Calculated properties

At the r²SCAN level, a Zn atom (bonded to 4 O; 3.52 Å from the defect) at an O vacancy holding two H (charge +2; as one H on metal and a hydroxyl; the missing O was bonded to 1 Ga and 3 Zn; nearest metals Ga at 1.7 Å, Zn at 2.1 Å, Zn at 2.3 Å, Zn at 2.9 Å and Ga at 3.4 Å) in amorphous Ga-Zn-O with Ga:Zn = 1:2 (remark: such values missed their lab check; a learned potential made the glass) shows a quadrupole coupling C_Q of ⁶⁷Zn of -26.9 MHz and a field-gradient asymmetry η of 0.87.

According to HSE06 on r²SCAN geometries, a Zn atom (bonded to 4 O; 3.87 Å from the defect) at interstitial H (charge -1; as a hydroxyl; nearest metals Zn at 2.5 Å, Zn at 2.5 Å, Zn at 2.6 Å, Zn at 2.7 Å and In at 2.9 Å) in amorphous In-Zn-O with In:Zn = 1:5 (remark: such values missed their lab check; a learned potential made the glass; it may ionize in a larger cell; metals trap two of the electrons, and in HSE06 such forms are almost never as stable as charge +1; includes a lasting rearrangement of the glass) has a quadrupole coupling C_Q of ⁶⁷Zn of -20.5 MHz.

According to HSE06 on r²SCAN geometries, a Zn atom (bonded to 4 O and 1 H; to 4 O without the defect; 1.80 Å from the defect) at interstitial H (charge -1; as H on metal; nearest metals Zn at 1.6 Å, Zn at 1.8 Å, Zn at 3.0 Å, Zn at 3.0 Å and Zn at 3.2 Å) in amorphous Ga-Zn-O with Ga:Zn = 1:5 (remark: such values missed their lab check; a learned potential made the glass; usually not the lowest form at this charge) has a quadrupole coupling C_Q of ⁶⁷Zn of 13.2 MHz.

According to r²SCAN, a Zn atom (bonded to 4 O; 3.22 Å from the defect) at an O vacancy (charge 0; the missing O was bonded to 3 Zn; nearest metals Zn at 1.5 Å, Zn at 1.7 Å, Zn at 1.7 Å, Zn at 2.9 Å and Zn at 3.2 Å) in amorphous In-Zn-O with In:Zn = 1:2 (remark: such values missed their lab check; a learned potential made the glass) has a quadrupole coupling C_Q of ⁶⁷Zn of 30.6 MHz and a field-gradient asymmetry η of 0.24.

According to LAK on r²SCAN geometries, a Zn atom (bonded to 5 O; 3.75 Å from the defect) at an O vacancy holding one H (charge -1; as H on metal; the missing O was bonded to 1 In and 3 Zn; nearest metals In at 1.7 Å, Zn at 1.9 Å, Zn at 2.0 Å, Zn at 2.2 Å and Zn at 3.1 Å) in amorphous In-Zn-O with In:Zn = 1:3 (remark: such values missed their lab check; a learned potential made the glass; it may ionize in a larger cell; metals trap two of the electrons, and in HSE06 such forms are almost never as stable as charge +1) has a quadrupole coupling C_Q of ⁶⁷Zn of -14.3 MHz.

According to HSE06 on r²SCAN geometries, a Zn atom (bonded to 4 O; 3.28 Å from the defect) at an O vacancy (charge +2; the missing O was bonded to 2 Ga and 2 Zn; nearest metals Zn at 2.1 Å, Ga at 2.5 Å, Zn at 2.5 Å, Ga at 3.3 Å and Ga at 3.3 Å) in amorphous phase of In-Ga-Zn-O with 1:3:6 cation stoichiometry (remark: such values missed their lab check; a learned potential made the glass; includes a lasting rearrangement of the glass) has a quadrupole coupling C_Q of ⁶⁷Zn of 25.9 MHz.

At the HSE06 on r²SCAN geometries level, a Zn atom (bonded to 4 O and 1 H; to 4 O without the defect; 2.16 Å from the defect) at interstitial H (charge -1; as H on metal; nearest metals Zn at 1.6 Å, Zn at 1.9 Å, In at 2.0 Å, Zn at 2.2 Å and In at 3.4 Å) in amorphous In-Ga-Zn oxide (In:Ga:Zn = 5:1:6) (remark: such values missed their lab check; a learned potential made the glass; usually not the lowest form at this charge) shows a quadrupole coupling C_Q of ⁶⁷Zn of -9.2 MHz.